HISS predicts that an O vacancy with 2 added H near the a-SiO2/a-InGaZnO4 interface (model 2) (0.4 Å from interface 1 on the amorphous SiO2 side) (remark: one site in one model; includes a wider rearrangement of the stack; the passivant doesn't stay bonded at the defect; an unsure charge correction; its depth differs with its charge; not checked against measurements) has a −ΔE for the capture of 2 free H atoms, EF at the VBM of a-InGaZnO4 of 11.89 eV and an energy released on binding 2 free H atoms, for EF at mid-gap of amorphous InGaZnO4 of 8.34 eV.

HSE06 gives O-deficient site (V_O) with 2 H added, close to the a-HfO2/a-InGa3Zn2O8 interface (2.5 Å from interface 1 on the amorphous InGa3Zn2O8 side) (remark: one site in one model; includes a wider rearrangement of the stack; not checked against measurements) a binding energy of 2 H relative to free atoms (positive = bound), with the Fermi level at the conduction band minimum of amorphous InGa3Zn2O8 of 5.69 eV.

r2SCAN predicts that a regular C-C bond with added 2 H near the interface of SiO2 on the polar faces of 4H-SiC (model 4) (1.1 Å into the 4H-SiC from interface 1, the Si face, (0001), of 4H-SiC against SiO2) (remark: one site in one model; the defect moves or rebonds away from this site; not checked against measurements) has an EB (positive = exothermic binding) from 2 atomic H, same charge +2 on both sides of the reaction of 5.35 eV, an EB (positive = exothermic binding) from 2 atomic H, same charge +1 on both sides of the reaction of 5.44 eV, an EB (positive = exothermic binding) from 2 atomic H, same charge 0 on both sides of the reaction of 4.75 eV, a binding energy (positive if bound) relative to 2 free H atoms (Fermi level at the VBM of 4H-SiC) of 4.75 eV, a binding energy (positive if bound) relative to 2 free H atoms (Fermi level at mid-gap of 4H-SiC) of 4.75 eV and a binding energy (positive if bound) relative to 2 free H atoms (Fermi level at the CBM of 4H-SiC) of 4.75 eV.

r2SCAN gives O-deficient site (V_O) with 2 H added, close to the a-Al2O3/a-InGaZn4O7 interface (0.2 Å from interface 1 on the amorphous Al2O3 side) (remark: one site in one model; a nearby site is lower; a lower state of another sort isn't counted; a lower structure may be missing; its depth differs with its charge; not checked against measurements) an EB (positive = exothermic binding) from 2 atomic H, same charge +2 on both sides of the reaction of 5.61 eV, an energy released on binding 2 free H atoms, for EF at mid-gap of amorphous InGaZn4O7 of 5.61 eV and a binding energy of 2 H relative to free atoms (positive = bound), with the Fermi level at the conduction band minimum of amorphous InGaZn4O7 of 5.61 eV.

r2SCAN predicts that O-deficient site (V_O) with 2 H added, close to the a-Al2O3/a-InGa3Zn2O8 interface (0.4 Å from interface 2 on the amorphous Al2O3 side) (remark: one site in one model; includes a wider rearrangement of the stack; a lower structure may be missing; not checked against measurements) has an EB (positive = exothermic binding) from 2 atomic H, same charge +2 on both sides of the reaction of 4.95 eV.

HSE06 predicts that O-deficient site (V_O) with 2 H added, close to the a-Al2O3/a-In3GaZn2O8 interface (2.6 Å from interface 1 on the amorphous In3GaZn2O8 side) (remark: one site in one model; the defect moves or rebonds away from this site; a lower structure may be missing; the passivant doesn't stay bonded at the defect; includes a wider rearrangement of the stack; not checked against measurements) has an EB (positive = exothermic binding) from 2 atomic H, same charge +2 on both sides of the reaction of 5.85 eV.

r2SCAN gives O-deficient site (V_O) with 2 H added, close to the a-Al2O3/a-InGaZnO4 interface (6.6 Å from interface 2 on the amorphous InGaZnO4 side) (remark: one site in one model; a lower structure may be missing; includes a wider rearrangement of the stack; not checked against measurements) an EB (positive = exothermic binding) from 2 atomic H, same charge +2 on both sides of the reaction of 5.59 eV.

HSE06 gives In-deficient site (V_In) with 2 H added, close to the a-HfO2/a-In3GaZn2O8 interface (3.2 Å from interface 1 on the amorphous In3GaZn2O8 side) (remark: one site in one model; not checked against measurements) an EB (positive = exothermic binding) from 2 atomic H, same charge -1 on both sides of the reaction of 8.88 eV, an energy released on binding 2 free H atoms, for EF at mid-gap of amorphous In3GaZn2O8 of 8.88 eV and a binding energy of 2 H relative to free atoms (positive = bound), with the Fermi level at the conduction band minimum of amorphous In3GaZn2O8 of 7.83 eV.

r2SCAN predicts that O-deficient site (V_O) with 2 H added, close to the a-HfO2/a-InGaZnO4 interface (0.0 Å from interface 1 on the amorphous HfO2 side) (remark: one site in one model; includes a wider rearrangement of the stack; a lower structure may be missing; the passivant doesn't stay bonded at the defect; not checked against measurements) has an EB (positive = exothermic binding) from 2 atomic H, same charge +2 on both sides of the reaction of 4.43 eV.

HSE06 gives a near-interfacial (V_O + 2 H) defect in the a-Al2O3/bixbyite In2O3(001) heterostructure (in bixbyite In2O3, 0.0 Å from interface 1) (remark: one site in one model; not checked against measurements) an EB (positive = exothermic binding) from 2 atomic H, same charge +2 on both sides of the reaction of 5.88 eV, an EB (positive = exothermic binding) from 2 atomic H, same charge 0 on both sides of the reaction of 4.30 eV and a binding energy (positive if bound) relative to 2 free H atoms (Fermi level at the CBM of bixbyite In2O3) of 5.28 eV.

HISS predicts that O-deficient site (V_O) with 2 H added, close to the a-HfO2/a-In2O3 interface (0.6 Å from interface 1 on the amorphous In2O3 side) (remark: one site in one model; the passivant doesn't stay bonded at the defect; includes a wider rearrangement of the stack; not checked against measurements) has a binding energy of 2 H relative to free atoms (positive = bound), with the Fermi level at the conduction band minimum of amorphous In2O3 of 7.89 eV.

HSE06+D3(BJ) predicts that an O vacancy with added 2 H near the interface of amorphous HfO2 on monolayer WSe2 (2.0 Å from interface 1 on the amorphous HfO2 side) (remark: one site in one model; the defect moves or rebonds away from this site; includes a wider rearrangement of the stack; a lower structure may be missing; not checked against measurements) has an EB (positive = exothermic binding) from 2 atomic H, same charge +2 on both sides of the reaction of 5.09 eV, a binding energy (positive if bound) relative to 2 free H atoms (Fermi level at mid-gap of monolayer WSe2) of 5.09 eV and a binding energy (positive if bound) relative to 2 free H atoms (Fermi level at the CBM of monolayer WSe2) of 6.35 eV.

r2SCAN predicts that a Si vacancy with added 2 H near the interface of Si3N4 on Si(001) (z = 3.8 Å into Si, with z = 0 at interface 1) (remark: one site in one model; the defect moves or rebonds away from this site; includes a wider rearrangement of the stack; not checked against measurements) has an EB (positive = exothermic binding) from 2 atomic H, same charge 0 on both sides of the reaction of 5.75 eV, an EB (positive = exothermic binding) from 2 atomic H, same charge -2 on both sides of the reaction of 5.21 eV, a binding energy (positive if bound) relative to 2 free H atoms (Fermi level at the VBM of Si) of 5.91 eV and a binding energy (positive if bound) relative to 2 free H atoms (Fermi level at the CBM of Si) of 5.51 eV.

HSE06 predicts that O-deficient site (V_O) with 2 H added, close to the a-HfO2/a-InGaZn4O7 interface (6.7 Å from interface 1 on the amorphous InGaZn4O7 side) (remark: one site in one model; a lower structure may be missing; not checked against measurements) has an EB (positive = exothermic binding) from 2 atomic H, same charge +2 on both sides of the reaction of 4.28 eV.

r2SCAN predicts that an O vacancy with added 2 H near the interface of orthorhombic Hf0.5Zr0.5O2(100) on amorphous SiO2 (depth into orthorhombic Hf0.5Zr0.5O2 from interface 1: 0.3 Å) (remark: one site in one model; not checked against measurements) has an EB (positive = exothermic binding) from 2 atomic H, same charge +2 on both sides of the reaction of 5.06 eV, an EB (positive = exothermic binding) from 2 atomic H, same charge 0 on both sides of the reaction of 5.12 eV, an EB (positive = exothermic binding) from 2 atomic H, same charge -1 on both sides of the reaction of 4.96 eV, an EB (positive = exothermic binding) from 2 atomic H, same charge -2 on both sides of the reaction of 5.26 eV, a binding energy (positive if bound) relative to 2 free H atoms (Fermi level at mid-gap of orthorhombic Hf0.5Zr0.5O2) of 5.06 eV and a binding energy (positive if bound) relative to 2 free H atoms (Fermi level at the CBM of orthorhombic Hf0.5Zr0.5O2) of 5.26 eV.

HSE06 gives an O vacancy with added 2 H near the interface of amorphous Al2O3 on β-Ga2O3(-201) (1.1 Å into the β-Ga2O3 from interface 1) (remark: one site in one model; not checked against measurements) an EB (positive = exothermic binding) from 2 atomic H, same charge +2 on both sides of the reaction of 5.86 eV and a binding energy (positive if bound) relative to 2 free H atoms (Fermi level at the CBM of β-Ga2O3) of 2.23 eV.